Crystal & Case & Theory & Nearest-neighbor Gd-C distance (charge state +1) [Å] & Displacement of Gd from the lattice site in charge state +1 [Å] & Nearest-neighbor Gd-C distance (charge state 0) [Å] & Displacement of Gd from the lattice site in charge state 0 [Å] \\
\hline
3C-silicon carbide & gadolinium substituting for carbon (Gd_C) & HSE06 & 2.46 & 0.90 & 2.46 & 0.88 \\